DFT results

r2SCAN run on MnAgZnIn (P4mm), -0.75% uniaxial strain along [110] finished: calculated band gap = 0.0 eV
r2SCAN run on ordered Ba0.5Sr0.5SbO2Cl (Amm2) finished: cell volume per atom = 20 Å^3/atom